Calculated properties

With r2SCAN+SOC, we obtain for CsSi3O6(OH) (P212121) a VB spin splitting of 1 meV and a conduction-electron spin splitting of 0.00 meV.
With r²SCAN, we obtain for tetragonal Sr₂ZnReO₆ (I4/m) a PDOS(E_F) of strontium 4d orbitals per eV per atom of Sr of 0.052, a PDOS(E_F) of zinc 3d orbitals per eV per atom of Zn of 0.010, a PDOS(E_F) of rhenium 5d orbitals per eV per atom of Re of 1.37 and a PDOS(E_F) of oxygen 2p orbitals per eV per atom of O of 0.15.
Calculations on BeZnGe2As4 (I-42m) with r²SCAN yield a B/G ratio of 1.45, a speed of longitudinal sound waves of 5.26 km/s, a shear sound velocity of 3.15 km/s, an average sound velocity of 3.49 km/s, a T_Debye of 376 K and a theoretical minimum κ_L of 0.84 W/mK.
Calculations on monoclinic Tl₃NdEr₂S₆ (C2/m) with r2SCAN+rVV10 shifted to the HSE06 gap yield a refractive index along the a axis at 589 nm of 2.75, a n_b(589 nm) of 2.75 and an index of refraction at 589 nm for light polarized perpendicular to the ab-plane of 2.84.
Calculations on monoclinic C₁₇H₁₂O₃S (P2₁) with r2SCAN+rVV10 yield an energy separation ΔE to the next valence band of 0.01 eV.
Calculations on C12H16N2OS (P-1) with r2SCAN+rVV10 yield an energy separation ΔE to the next valence band of 0.05 eV.
With r²SCAN, we obtain for scheelite-type neodymium arsenate a mean Nd Bader volume of 15.8 Å³, a mean As Bader volume of 7.0 Å³ and a mean O Bader volume of 13.4 Å³.
With r2SCAN+rVV10, we obtain for monoclinic CsCuSbSe₃ (P2₁/m) a DOS(E_F) (with SOC) of 0.58 per eV per atom.
With r2SCAN+rVV10, we obtain for CsPtO2 (Cmcm) a B/G ratio of 2.69, a speed of longitudinal sound waves of 2.83 km/s, a shear sound velocity of 1.41 km/s, an average sound velocity of 1.58 km/s, a T_Debye of 164 K and a theoretical minimum κ_L of 0.38 W/mK.
Calculations on tetragonal TiNbMo₂ (P4/mmm) with r²SCAN yield a plasma frequency ω_p of 7.84 eV, an rms Fermi velocity ⟨v_F²⟩^(1/2) of 5.29 ×10⁵ m/s, a ρλ of 4.88 ×10⁻¹⁶ Ω m², a smallest principal plasma frequency of 7.72 eV, a maximum plasma energy ħω_p of 8.07 eV and a product of resistivity and electron mean free path along the most favourable axis of 4.65 ×10⁻¹⁶ Ω m².
With r²SCAN, we obtain for Ba3PdAu (Amm2) a DOS(E_F) (with SOC) of 0.67 per eV per atom.
Calculations on K3Ag2Zr4F23 (P21/c) with r²SCAN yield a site-resolved magnetic moment (Ag) of 0.59 μ_B.